Task: estimate the rev-vdW-DF2 result for the band of the symmetric Si-Cl stretch of Cl bonded to Si (mixed with the Ge-Si stretch of Si bonded to three Cl and Ge; skeletal bend at Si bonded to three Cl and Ge; one mode per cell) at the reacting site after the step SiCl2(g) + Cl* → SiCl3* (at a surface Ge atom next to Si) on chlorine-covered 2×1 silicon (001) surface (A_cell = 2.4 nm²) (remark: the product may have lower forms).
Answer: harmonic wavenumber 490 cm-1

Task: estimate the rev-vdW-DF2 result for the band of the rock of CH3 bonded to Si (the highest in wavenumber of 3 such; 3 modes per cell) at the reacting site after the step O-H* + SiMe3Cl → O-SiMe3* + HCl on a-SiO2 (4.1 OH/nm²) (A_cell = 1.5 nm²) (remark: such values missed their lab check in r2SCAN+rVV10; one small patch, and a learned potential made the glass; the product may have lower forms).
Answer: harmonic wavenumber (intensity-weighted mean) 833 cm-1

Q: What does PBEsol give for the band of the symmetric N-H stretch of weakly hydrogen-bonded NH2 bonded to Si (3 modes per cell) at the reacting site before the step N-H* + HfCp(NMe2)3 → N-Hf(C5H5)(NMe2)2* + HNMe2 on β-Si3N4(0001) covered with NH2 (6.0 nm⁻²) and NH (6.0 nm⁻²) (A_cell = 1.5 nm²) (remark: such values missed their lab check in r2SCAN+rVV10)?
A: The harmonic wavenumber (intensity-weighted mean) is 3366 cm-1.

Task: estimate the r2SCAN+rVV10 result for the band of the bend of OH bonded to Hf (one mode per cell) at the reacting site before the step O-H* + ZnEt2 → O-ZnEt* + C2H6 on hydroxylated m-HfO2(-111) surface (OH coverage: 2.3 nm⁻² terminal, 2.3 nm⁻² bridging) (A_cell = 1.3 nm²) (remark: such values missed their lab check in r2SCAN+rVV10).
Answer: harmonic wavenumber 690 cm-1